[MACE-MPA-0+D3(BJ) (machine-learned potential)] KZrO3 in C2/m: elastic Debye temperature = 429.3 K
[PBEsol] Mg2Pb3S3Se2 in R-3m: elastic Debye temperature = 255.0 K
[r2SCAN] Ba3CaN2Sb2Sr2 in Fmmm: elastic Debye temperature = 280.6 K
[HSE06] B3 magnesium sulphide: elastic Debye temperature = 380.0 K
[SevenNet-0 (machine-learned potential)] CNNi3 in Cmcm: elastic Debye temperature = 265.8 K
[PBEsol] In3SrZn in Fmm2: elastic Debye temperature = 222.9 K
[HSE06] La3Ga4 in Immm: elastic Debye temperature = 269.6 K
[PBEsol] NaAcPo2 in R-3m: elastic Debye temperature = 133.6 K
[PBEsol] As2In3P in Pm: elastic Debye temperature = 248.4 K
[PBEsol] CaCdHP in P63mc: elastic Debye temperature = 375.7 K
[PET-OMAD-S+D3(BJ) (machine-learned potential)] Ag3AuS4Sn2Te2 in P1: elastic Debye temperature = 142.1 K
[PET-OMAD-S (machine-learned potential)] Al3Sr2 in Cmcm: elastic Debye temperature = 282.3 K
[r2SCAN] CaIrLa2 in R-3m: elastic Debye temperature = 137.9 K
[PBEsol] CaLaPTe in R3m: elastic Debye temperature = 279.5 K
[PBEsol] AgAu4Pt in Cmc21: elastic Debye temperature = 188.7 K
[EAM (force field)] Co3Fe2Pd2 in C2/m: elastic Debye temperature = 330.6 K
[PBEsol] Cs3S2Se2Ta in Fmm2: elastic Debye temperature = 115.1 K
[PBEsol] Sc6Se5Zn in C2/m: elastic Debye temperature = 379.1 K
[PBEsol] ordered Sr0.5Ca0.5S in I41/amd: elastic Debye temperature = 385.6 K
[r2SCAN] AlHfZr in P63/mmc: elastic Debye temperature = 338.2 K
[MACE-MPA-0 (machine-learned potential)] Al2Au2Sc3Zn2 in Cm: elastic Debye temperature = 310.5 K
[PET-OMAD-S (machine-learned potential)] Cd2PbSeSn2Te4 in Cmmm: elastic Debye temperature = 185.8 K
[PBEsol] ordered Ba0.8Ca0.2Te in R-3m: elastic Debye temperature = 184.4 K
[PBEsol] MgMnRhPt in F-43m: elastic Debye temperature = 361.0 K
[MACE-MPA-0 (machine-learned potential)] AgPb2S4Y in P2/m: elastic Debye temperature = 208.4 K
[PBEsol] GaGeSb in R-3m: elastic Debye temperature = 259.7 K
[HSE06] GePtTa in P21/m: elastic Debye temperature = 309.1 K
[PET-OMat-S (machine-learned potential)] CoCu4In6Ir in C2/m: elastic Debye temperature = 159.7 K
[MACE-MPA-0 (machine-learned potential)] Co4IrNiRh2 in I4/mmm: elastic Debye temperature = 475.4 K
[PBEsol] LaLu3O6 in Cm: elastic Debye temperature = 335.0 K
[PBEsol] Cu4Pb5Sn3 in P-43m: elastic Debye temperature = 140.3 K
[PBEsol] YAgSnPbS4 in P2/m: elastic Debye temperature = 250.5 K